Simulation summary

| Formula | Case | Functional | Remark | Result |
|---|---|---|---|---|
| amorphous In-Ga-Zn oxide (In:Ga:Zn = 1:2:1) | Zn atom (neighbours O at 1.93, 1.95 and 1.96 Å; H at 1.68 Å; nearest metal Ga at 3.05 Å; 1.68 Å from the defect) at an O vacancy holding one H (charge -1; as H on metal; the missing O was bonded to 2 In, 1 Ga and 1 Zn; nearest metals Zn at 1.9 Å, In at 2.3 Å, In at 2.3 Å, Ga at 2.5 Å and In at 3.4 Å) | HSE06 on r2SCAN geometries | such values missed their lab check; a learned potential made the glass; it may ionize in a larger cell; metals trap two of the electrons, and in HSE06 such forms are almost never as stable as charge +1 | quadrupole coupling C_Q of ⁶⁷Zn 7.8 MHz; field-gradient asymmetry η 0.84 |
| amorphous In-Zn oxide (In:Zn = 1:3) | Zn atom (bonded to 4 O; 3.71 Å from the defect) at an O vacancy holding one H (charge +1; as H on metal; the missing O was bonded to 1 In and 3 Zn; nearest metals Zn at 1.8 Å, In at 2.1 Å, Zn at 2.5 Å, Zn at 2.6 Å and Zn at 2.9 Å) | HSE06 on r2SCAN geometries | such values missed their lab check; a learned potential made the glass | quadrupole coupling C_Q of ⁶⁷Zn 18.0 MHz |
| amorphous In-Zn oxide (In:Zn = 1:5) | Zn atom (bonded to 4 O; 3.99 Å from the defect) at interstitial H (charge -1; as a hydroxyl; nearest metals Zn at 2.2 Å, Zn at 2.3 Å, Zn at 2.4 Å, Zn at 2.4 Å and Zn at 2.5 Å) | DFT-r2SCAN | such values missed their lab check; a learned potential made the glass; metals trap two of the electrons, and in HSE06 such forms are almost never as stable as charge +1; includes a lasting rearrangement of the glass | quadrupole coupling C_Q of ⁶⁷Zn 29.1 MHz; field-gradient asymmetry η 0.74 |
| amorphous GaZnO_x (Ga/Zn = 2/1) | Zn atom (bonded to 3 O at 1.91 to 1.96 Å), quenched, defect-free, sample ID 4 | r2SCAN with semicore states | such values missed their lab check; a learned potential made the glass | quadrupole coupling C_Q of ⁶⁷Zn 45.1 MHz |
| amorphous In-Ga-Zn-O (In:Ga:Zn = 1:3:6) | Zn atom (bonded to 4 O at 1.88 to 2.10 Å), quenched, defect-free, sample ID 6 | r2SCAN with semicore states | such values missed their lab check; a learned potential made the glass | quadrupole coupling C_Q of ⁶⁷Zn -26.0 MHz |
| amorphous In-Ga-Zn-O (In:Ga:Zn = 2:3:1) | Zn atom (bonded to 4 O at 1.93 to 1.96 Å), quenched, defect-free, sample ID 4 | LAK on r2SCAN geometries | such values missed their lab check; a learned potential made the glass | quadrupole coupling C_Q of ⁶⁷Zn 15.6 MHz |
| amorphous In-Ga-Zn oxide (In:Ga:Zn = 10:1:1) | Zn atom (bonded to 4 O; 3.66 Å from the defect) at an O vacancy holding one H (charge -1; as H on metal; the missing O was bonded to 3 In and 1 Zn; nearest metals In at 2.1 Å, In at 2.1 Å, Zn at 2.2 Å, In at 2.6 Å and Zn at 3.7 Å) | HSE06 on r2SCAN geometries | such values missed their lab check; a learned potential made the glass; it may ionize in a larger cell; metals trap two of the electrons, and in HSE06 such forms are almost never as stable as charge +1 | quadrupole coupling C_Q of ⁶⁷Zn 21.4 MHz |
| amorphous In-Ga-Zn oxide (In:Ga:Zn = 2:1:3) | Zn atom (bonded to 4 O; 3.84 Å from the defect) at an O vacancy holding one H (charge -1; as H on metal; the missing O was bonded to 2 In and 2 Zn; nearest metals Zn at 1.7 Å, In at 1.8 Å, Zn at 2.0 Å, In at 2.4 Å and In at 3.5 Å) | LAK on r2SCAN geometries | such values missed their lab check; a learned potential made the glass; it may ionize in a larger cell; metals trap two of the electrons, and in HSE06 such forms are almost never as stable as charge +1 | quadrupole coupling C_Q of ⁶⁷Zn 16.2 MHz |
| amorphous GaZnO_x (Ga/Zn = 1/2) | Zn atom (bonded to 4 O; to 5 O without the defect; 2.66 Å from the defect) at an O vacancy (charge +2; the missing O was bonded to 1 Ga and 3 Zn; nearest metals Zn at 2.1 Å, Ga at 2.3 Å, Zn at 2.5 Å, Zn at 2.7 Å and Zn at 2.9 Å) | HSE06 on r2SCAN geometries | such values missed their lab check; a learned potential made the glass; includes a lasting rearrangement of the glass; the sign means little, as η is near 1 | quadrupole coupling C_Q of ⁶⁷Zn -25.5 MHz |
| amorphous In-Ga-Zn-O (In:Ga:Zn = 1:1:4) | Zn atom (bonded to 4 O; 3.72 Å from the defect) at an O vacancy (charge 0; the missing O was bonded to 2 In and 2 Zn; nearest metals In at 1.5 Å, Zn at 1.8 Å, Zn at 2.2 Å, Ga at 3.0 Å and In at 3.1 Å) | LAK on r2SCAN geometries | such values missed their lab check; a learned potential made the glass; the sign means little, as η is near 1 | quadrupole coupling C_Q of ⁶⁷Zn 17.9 MHz |
| amorphous In-Ga-Zn-O (In:Ga:Zn = 3:1:1) | Zn atom (bonded to 5 O at 1.98 to 2.17 Å), quenched, defect-free, sample ID 7 | r2SCAN with semicore states | such values missed their lab check; a learned potential made the glass | quadrupole coupling C_Q of ⁶⁷Zn 24.4 MHz |
| amorphous In-Zn oxide (In:Zn = 1:1) | Zn atom (bonded to 4 O; 3.92 Å from the defect) at interstitial H (charge -1; as a hydroxyl; nearest metals In at 2.5 Å, In at 2.7 Å, In at 2.8 Å, In at 2.8 Å and In at 3.1 Å) | DFT-r2SCAN | such values missed their lab check; a learned potential made the glass; it may ionize in a larger cell; metals trap two of the electrons, and in HSE06 such forms are almost never as stable as charge +1 | quadrupole coupling C_Q of ⁶⁷Zn 11.6 MHz; field-gradient asymmetry η 0.12 |
| amorphous GaZnO_x (Ga/Zn = 1/5) | Zn atom (bonded to 3 O and 1 H; to 4 O without the defect; 1.70 Å from the defect) at an O vacancy holding one H (charge -1; as H on metal; the missing O was bonded to 4 Zn; nearest metals Zn at 1.6 Å, Zn at 1.8 Å, Zn at 2.1 Å, Zn at 2.3 Å and Zn at 3.1 Å) | DFT-r2SCAN | such values missed their lab check; a learned potential made the glass; it may ionize in a larger cell; metals trap two of the electrons, and in HSE06 such forms are almost never as stable as charge +1 | quadrupole coupling C_Q of ⁶⁷Zn 22.6 MHz; field-gradient asymmetry η 0.50 |
| amorphous In-Ga-Zn-O (In:Ga:Zn = 5:1:6) | Zn atom (bonded to 4 O; 3.48 Å from the defect) at an O vacancy holding one H (charge -1; as H on metal; the missing O was bonded to 2 In and 2 Zn; nearest metals Zn at 2.0 Å, In at 2.0 Å, Zn at 2.2 Å, In at 2.4 Å and Zn at 3.1 Å) | DFT-r2SCAN | such values missed their lab check; a learned potential made the glass; it may ionize in a larger cell; metals trap two of the electrons, and in HSE06 such forms are almost never as stable as charge +1; the sign means little, as η is near 1 | quadrupole coupling C_Q of ⁶⁷Zn 17.8 MHz; field-gradient asymmetry η 0.98 |
| amorphous In-Ga-Zn-O (In:Ga:Zn = 3:2:1) | Zn atom (bonded to 4 O; 3.69 Å from the defect) at an O vacancy (charge +2; the missing O was bonded to 1 In and 2 Ga; nearest metals Ga at 1.9 Å, Ga at 2.1 Å, In at 2.1 Å, In at 3.3 Å and Ga at 3.5 Å) | HSE06 on r2SCAN geometries | such values missed their lab check; a learned potential made the glass; includes a lasting rearrangement of the glass | quadrupole coupling C_Q of ⁶⁷Zn 28.6 MHz |
| amorphous Ga-Zn oxide (Ga:Zn = 1:1) | Zn atom (bonded to 4 O; 3.63 Å from the defect) at an O vacancy (charge +2; the missing O was bonded to 2 Ga and 1 Zn; nearest metals Ga at 1.9 Å, Zn at 2.0 Å, Ga at 2.7 Å, Ga at 3.3 Å and Zn at 3.4 Å) | HSE06 on r2SCAN geometries | such values missed their lab check; a learned potential made the glass | quadrupole coupling C_Q of ⁶⁷Zn -22.3 MHz |
| amorphous In-Ga-Zn oxide (In:Ga:Zn = 2:1:2) | Zn atom (bonded to 4 O; 3.17 Å from the defect) at interstitial H (charge -1; as a hydroxyl; nearest metals Zn at 2.6 Å, Zn at 2.7 Å, In at 2.7 Å, Ga at 3.0 Å and Zn at 3.2 Å) | DFT-r2SCAN | such values missed their lab check; a learned potential made the glass; it may ionize in a larger cell; metals trap two of the electrons, and in HSE06 such forms are almost never as stable as charge +1; includes a lasting rearrangement of the glass | quadrupole coupling C_Q of ⁶⁷Zn 20.7 MHz; field-gradient asymmetry η 0.48 |
| amorphous Ga-Zn oxide (Ga:Zn = 5:1) | Zn atom (bonded to 4 O; 3.21 Å from the defect) at interstitial H (charge -1; as a hydroxyl; nearest metals Ga at 2.4 Å, Ga at 2.6 Å, Zn at 2.7 Å, Ga at 3.0 Å and Ga at 3.2 Å) | DFT-r2SCAN | such values missed their lab check; a learned potential made the glass; metals trap two of the electrons; includes a lasting rearrangement of the glass | quadrupole coupling C_Q of ⁶⁷Zn -23.0 MHz; field-gradient asymmetry η 0.44 |
| amorphous InZnO_x (In/Zn = 2/1) | Zn atom (bonded to 4 O; 4.00 Å from the defect) at an O vacancy holding one H (charge +1; as H on metal; the missing O was bonded to 4 In; nearest metals In at 2.1 Å, In at 2.2 Å, In at 2.4 Å, In at 2.8 Å and Zn at 3.7 Å) | LAK on r2SCAN geometries | such values missed their lab check; a learned potential made the glass; the structure isn't a minimum in HSE06 | quadrupole coupling C_Q of ⁶⁷Zn 21.6 MHz |
| amorphous InZnO_x (In/Zn = 1/2) | Zn atom (neighbours O at 1.95, 1.98 and 1.99 Å; H at 1.67 Å; nearest metal Zn at 3.00 Å; 1.67 Å from the defect) at an O vacancy holding one H (charge +1; as H on metal; the missing O was bonded to 1 In and 3 Zn; nearest metals Zn at 1.9 Å, Zn at 2.0 Å, In at 2.3 Å, Zn at 2.6 Å and Zn at 3.4 Å) | DFT-r2SCAN | such values missed their lab check; a learned potential made the glass | quadrupole coupling C_Q of ⁶⁷Zn -7.6 MHz; field-gradient asymmetry η 0.49 |
| amorphous In-Ga-Zn-O (In:Ga:Zn = 3:1:2) | Zn atom (bonded to 5 O; 3.92 Å from the defect) at an O vacancy (charge +2; the missing O was bonded to 2 In and 1 Zn; nearest metals Zn at 2.2 Å, In at 2.6 Å, In at 2.6 Å, Zn at 2.9 Å and In at 3.1 Å) | DFT-r2SCAN | such values missed their lab check; a learned potential made the glass | quadrupole coupling C_Q of ⁶⁷Zn 16.2 MHz; field-gradient asymmetry η 0.63 |
| a-InGaZnO4 model prepared by cooling at 3 K/ps | Zn atom (bonded to 5 O at 1.92 to 2.17 Å), quenched, defect-free, sample ID 6 | LAK on r2SCAN geometries | such values missed their lab check; a learned potential made the glass; the sign means little, as η is near 1 | quadrupole coupling C_Q of ⁶⁷Zn -14.4 MHz |
| amorphous In-Ga-Zn-O (In:Ga:Zn = 1:1:2) | Zn atom (bonded to 4 O; 2.41 Å from the defect) at an O vacancy with one H 2.4 Å away (charge -1; as H on metal; the missing O was bonded to 1 In, 1 Ga and 2 Zn; the metals nearest to the vacant site are Zn at 1.5 Å, Zn at 1.6 Å, In at 2.0 Å, Ga at 3.0 Å and Ga at 3.6 Å) | DFT-r2SCAN | such values missed their lab check; a learned potential made the glass; it may ionize in a larger cell; metals trap two of the electrons, and in HSE06 such forms are almost never as stable as charge +1; includes a lasting rearrangement of the glass | quadrupole coupling C_Q of ⁶⁷Zn -20.1 MHz; field-gradient asymmetry η 0.24 |
| amorphous In-Ga-Zn oxide (In:Ga:Zn = 5:1:3) | Zn atom (bonded to 5 O; to 4 O without the defect; 1.55 Å from the defect) at an O vacancy with one H 3.7 Å away (charge +1; as H on metal; the missing O was bonded to 3 In and 1 Zn; the metals nearest to the vacant site are Zn at 1.6 Å, In at 2.1 Å, In at 2.6 Å, Zn at 3.0 Å and In at 3.0 Å) | DFT-r2SCAN | such values missed their lab check; a learned potential made the glass; the sign means little, as η is near 1 | quadrupole coupling C_Q of ⁶⁷Zn 6.9 MHz; field-gradient asymmetry η 0.98 |